First-principles data

DFT-r2SCAN gives ZnO (space group P63mc) (wurtzite structure, in uniaxial strain normal to (10-10), lateral lattice held) a length of the most stretched Zn–O bond at 15% tensile strain of 2.168 Å, a length of the most stretched Zn–O bond at 16.5% tensile strain of 2.221 Å, a length of the most stretched Zn–O bond at 18% tensile strain of 2.291 Å and a length of the most stretched Zn–O bond at 21% tensile strain of 2.668 Å.